r2SCAN gives a neutral W_{Ta} center (next to 8 Ta) in WTa2 in P4/mmm (24-atom cell, W-rich) an E_f of -0.2 eV. r2SCAN+D3(BJ) gives a Sr_{Th} center in Th3Y in Pm-3m (1 in 24) a mean density of states in a window of roughly ±0.4 eV centred on EF of 1.448 states/eV per atom. PET-OMat-S (machine-learned potential) gives a N_{C} center (site 1 of 4) in ordered Ge0.25Si0.75C in P3m1 (1 in 16) a ΔE_sub of -0.9 eV. PBEsol predicts that the (10-10) surface of HfN in P63/mmc (5.4 Å film) has a WF of 3.9 eV. When HfN (Fm-3m) is measured, the work function is 3.7 eV. PBEsol predicts that Hg3Cd2Se2Te3(100) surface in Imm2 (6.8 Å film) has a surface formation energy of 0.2 J/m². PBE0 gives a nanosheet of BiSnSbTe4 in R3m (2 layers) (remark: doubtful) an E_vac − E_CBM of 4.2 eV. PBEsol predicts that Ga3In2As4Sb in Cm has a formation energy from the elements of -0.2 eV per atom. PBEsol gives O substituting for C (site 1 of 2) in Hf5C3N2 in C2/m (1 in 9) (remark: doubtful: it includes the strain energy of another functional's geometry) a ΔE_sub of -3.7 eV. r2SCAN gives B substituting for Si in GeSiO4 in Cmmm (1 in 8) a ΔE_sub of 5.8 eV. PET-MAD-S 1.6 (machine-learned potential) gives chalcostibite copper antimony disulphide(100) surface (15.0 Å film) a surface formation energy of 0.5 J/m². revTPSS predicts that InScYN3(110) surface in I4mm (9.4 Å film) has an E_vac − E_CBM of 2.7 eV. PBEsol predicts that Ba2F2BrI in P4mm has a relative permittivity εr (electronic contribution, averaged over directions) of 3.594, a static refractive index n(0) averaged over directions of 1.896 and a Δn (ne − no) of -0.042. PBE predicts that Ta3B4(010) surface in Immm (4.9 Å film) has a WF of 4.5 eV. PBEsol predicts that ordered Sn0.3Ge0.3Si0.4 in R3m has a mean density of states in a window of roughly ±0.4 eV centred on EF of 0.078 states/eV per atom. PW91 gives a neutral V_{B} center (site 3 of 4) in ordered W0.5Mo0.5B2 in R3m (24-atom cell, from the pure elements) (remark: doubtful: it includes the strain energy of another functional's geometry) an E_f of -0.1 eV. LDA predicts that Ni2Ti2GeSi in Pmn21 has a volume per atom of 13 Å3/atom.